First-principles data

- V₃O₅F₃ (Cc): r2SCAN+U nearest-neighbour V–O distance 1.62 Å, nearest-neighbour V–F distance 1.91 Å
- NbTaLi₂O₆ (R3), O vacancy, Wyckoff site 9b, x = 0.05, y = 0.34, z = 0.78: r2SCAN with HSE06 band edges (remark: further charges may be stable) luminescence band width at 300 K for capture of a hole by the defect with charge +1 0.62 eV